α-cristobalite SiO2(101) with 4.9 single silanols per nm², reaction O-H* + SiH3(NiPr2) → O-SiH2(NiPr2)* + H2 (first ligand exchange), 1.63 nm² cell | RPBE//r2SCAN+rVV10 (remark: r2SCAN+rVV10 missed its lab check on barriers) | intrinsic activation energy (adsorbed state to transition state) 1.62 eV | relative energy of the TS (separated reactants = 0) 1.86 eV | E(TS) − E(adsorbed products) 2.30 eV | overall kinetic barrier (largest E_later − E_earlier over all pairs of states, counting desorption) 1.86 eV
otherwise hydrogen-terminated Si(001) 2x1 surface with rebonded SB-type steps, reaction SiH2Cl2(g) → SiHCl2* + H* (dissociative adsorption) at two neighbouring rebonded atoms at a step's foot (bare Ge and bare Ge), 4.73 nm² surface cell | r2SCAN+rVV10 (remark: this method missed its lab check on barriers; no saddle was found) | barrier height with respect to the start of the path 0.00 eV
Si(100)-(2×1), with one H on each dimer atom, reaction Si-H* + SiHCl3 → Si-Cl* + SiH2Cl2, 1.18 nm² cell | HSE06-D3(BJ)//r2SCAN+rVV10 (remark: r2SCAN+rVV10 missed its lab check on barriers) | barrier height measured from the adsorbed state 1.55 eV | ETS − E(separated reactants) 1.10 eV
amorphous HfO₂ (6.7 F nm⁻²), ligand transfer F* + SiCl2(CH3)2 → Cl* + SiFCl(CH3)2, which hands Cl to a top Hf atom (originally bonded to 5 F and 1 O), 1.19 nm² surface cell | RPBE//r2SCAN+rVV10 (remark: r2SCAN+rVV10 missed its lab check on barriers; a higher saddle may lie on the way; one patch of a glass that a learned potential made; the barrier may be largely the molecule's release from another site; the surface is metastable, as it has a lower form) | barrier height measured from the adsorbed state 0.81 eV | transition-state energy vs. reactants at infinite separation 0.98 eV | reverse reaction barrier with the products still adsorbed 0.64 eV | overall barrier height with desorption, max(Ej − Ei) for state j after state i 0.98 eV
amorphous Si₃N₄ with surface densities of 4.3 NH₂ and 4.3 NH per nm², reaction N-H* + Ru(EtCp)(dmpd) → N-Ru(EtCp)* + Hdmpd (Ru(EtCp)(dmpd) = (2,4-dimethylpentadienyl)(ethylcyclopentadienyl)ruthenium) at a full inhibitor layer of acetylacetone (enol) (bound by Hacac + NH2* → C5H7O2* + NH3; 3.4 per nm²), less one molecule per cell,, 1.16 nm² supercell | r2SCAN+rVV10 (remark: not checked against measurements; a higher saddle may lie on the way; crowded by its periodic images; from a constrained structure, not a true saddle; its edge-sharing tetrahedra may be unusually reactive; one patch of a glass that a learned potential made; the constraint may raise the top; the slab has a lower form) | barrier height measured from the adsorbed state 2.96 eV